Computed values

1. TiN [F-43m]: LDA longitudinal sound speed in the polycrystalline material 8.793 km s⁻¹, polycrystalline transverse sound velocity 4.426 km s⁻¹, Debye characteristic temperature from elastic data 654.1 K; vs observed: TiN (Fm-3m): longitudinal speed of sound = 9.4 km/s (Brillouin scattering), transverse speed of sound = 5.72 km/s (Brillouin scattering), Debye temperature = 650 K
2. Al3BN2P2 [Cm]: PBEsol longitudinal sound speed in the polycrystalline material 9.189 km s⁻¹, polycrystalline transverse sound velocity 5.202 km s⁻¹, Debye characteristic temperature from elastic data 731.5 K
3. Pt4Ge4TeS3 [R3]: PBEsol longitudinal sound speed in the polycrystalline material 4.929 km s⁻¹, polycrystalline transverse sound velocity 2.751 km s⁻¹, Debye characteristic temperature from elastic data 349.4 K
4. ZrSc5C3 [Cm]: PBEsol longitudinal sound speed in the polycrystalline material 6.521 km s⁻¹, polycrystalline transverse sound velocity 3.709 km s⁻¹, Debye characteristic temperature from elastic data 476.8 K
5. SrLaZnIn [F-43m]: MACE-MPA-0 (machine-learned potential) longitudinal sound speed in the polycrystalline material 3.405 km s⁻¹, polycrystalline transverse sound velocity 1.943 km s⁻¹, Debye characteristic temperature from elastic data 206.7 K
6. EuIrCuZn [R3m]: r2SCAN longitudinal sound speed in the polycrystalline material 3.407 km s⁻¹, polycrystalline transverse sound velocity 1.805 km s⁻¹, Debye characteristic temperature from elastic data 221.6 K
7. Rb2CaZnF6 [Fm-3m]: SevenNet-l3i5+D3(BJ) (machine-learned potential) longitudinal sound speed in the polycrystalline material 4.986 km s⁻¹, polycrystalline transverse sound velocity 2.740 km s⁻¹, Debye characteristic temperature from elastic data 360.8 K
8. Mn2GeS4 [I-42m]: r2SCAN (remark: doubtful: it relaxed to a cell whose proportions differ from the given one's by over 8%) longitudinal sound speed in the polycrystalline material 4.199 km s⁻¹, polycrystalline transverse sound velocity 2.196 km s⁻¹, Debye characteristic temperature from elastic data 257.7 K
9. ZrCu2In [Fm-3m], at 8 GPa: PET-OMAD-S (machine-learned potential) longitudinal sound speed in the polycrystalline material 5.065 km s⁻¹, polycrystalline transverse sound velocity 2.529 km s⁻¹, Debye characteristic temperature from elastic data 342.1 K
10. Zr3CuAu2Ga3Sn3 [P-1]: r2SCAN longitudinal sound speed in the polycrystalline material 4.175 km s⁻¹, polycrystalline transverse sound velocity 2.045 km s⁻¹, Debye characteristic temperature from elastic data 257.1 K
11. Fe5As [Cmmm]: PBEsol longitudinal sound speed in the polycrystalline material 5.819 km s⁻¹, polycrystalline transverse sound velocity 3.044 km s⁻¹, Debye characteristic temperature from elastic data 453.2 K
12. Co2PdNi2 [C2/m]: r2SCAN longitudinal sound speed in the polycrystalline material 5.617 km s⁻¹, polycrystalline transverse sound velocity 2.893 km s⁻¹, Debye characteristic temperature from elastic data 425.6 K
13. HfCu3 [Pm-3m]: SevenNet-0 (machine-learned potential) longitudinal sound speed in the polycrystalline material 3.482 km s⁻¹, polycrystalline transverse sound velocity 1.477 km s⁻¹, Debye characteristic temperature from elastic data 203.2 K
14. MnNi2 [Fd-3m]: PET-OMat-S (machine-learned potential) (remark: not the ground state) longitudinal sound speed in the polycrystalline material 5.462 km s⁻¹, polycrystalline transverse sound velocity 3.014 km s⁻¹, Debye characteristic temperature from elastic data 434.5 K
15. NiAg7 [Fm-3m]: PET-OMat-S (machine-learned potential) longitudinal sound speed in the polycrystalline material 3.650 km s⁻¹, polycrystalline transverse sound velocity 1.594 km s⁻¹, Debye characteristic temperature from elastic data 208.9 K
16. Al5P4As [Imm2]: PBEsol longitudinal sound speed in the polycrystalline material 7.348 km s⁻¹, polycrystalline transverse sound velocity 4.095 km s⁻¹, Debye characteristic temperature from elastic data 492.8 K